Calculated properties

formula	symmetry	system	method	remark	result	measured
rhombohedral Bi1 Cs1 Se2	R3m	-	r²SCAN+D4	-	mean electronic relative permittivity 8.029; long-wavelength refractive index (mean over directions) 2.834	-
BaAgI3	C2/m	-	r²SCAN+D4	-	mean electronic relative permittivity 4.110; long-wavelength refractive index (mean over directions) 2.027	-
Li2AcBSe2S2	Fmm2	-	GGA-PBEsol	-	mean electronic relative permittivity 6.506; long-wavelength refractive index (mean over directions) 2.551	-
CaZn5Te6	P3m1	-	GGA-PBEsol	doubtful	mean electronic relative permittivity 8.213; long-wavelength refractive index (mean over directions) 2.866	-
rhombohedral Pb5 S1 Se1 Te3	R3m	-	r²SCAN	doubtful	mean electronic relative permittivity 19.61; long-wavelength refractive index (mean over directions) 4.428	-
InPO4	Cmcm	on the lattice of BiPO4	GGA-PBEsol	doubtful	mean electronic relative permittivity 4.122; long-wavelength refractive index (mean over directions) 2.030	unstrained InPO4 (orthorhombic, Cmcm): refractive index 1.618 (middle principal value)
triclinic C2 O1 Rb1 S5 Sc1	P1	-	GGA-PBEsol	-	mean electronic relative permittivity 5.406; long-wavelength refractive index (mean over directions) 2.325	-
tetragonal Mg1 S2 Zn1	I-42d	-	r²SCAN+D3(BJ)	-	mean electronic relative permittivity 4.507; long-wavelength refractive index (mean over directions) 2.123; birefringence (extraordinary less ordinary index) 0.015	-
trigonal Ba2 F6 Zn1	P-3m1	+1.5% strain along the [0001] axis, no transverse cell relaxation	N12	-	mean electronic relative permittivity 2.540; long-wavelength refractive index (mean over directions) 1.594; birefringence (extraordinary less ordinary index) -0.003	-
rhombohedral As1 Cu3 K2 P1 Rb1	R3m	-	GGA-PBEsol	doubtful	mean electronic relative permittivity 7.817; long-wavelength refractive index (mean over directions) 2.796	-
tetragonal Ag1 Cd2 Ga1 S4	I-42m	-	GGA-PBEsol	doubtful	mean electronic relative permittivity 6.942; long-wavelength refractive index (mean over directions) 2.635	-
monoclinic Cs1 K1 Li2 S4 Sn2	Cm	-	GGA-PBEsol	-	mean electronic relative permittivity 5.291; long-wavelength refractive index (mean over directions) 2.300	-